Calculated properties

| compound | space group | system | functional | remark | CTL (+1/0) referenced to the valence band edge, -2% in-plane biaxial strain on (001) [eV] |
|---|---|---|---|---|---|
| wurtzite GaN | P63mc | Sn on Ga's site next to a vacancy of N, in its lowest form at each charge | HSE06 | it may have changed its form; not checked against measurements | 2.574 |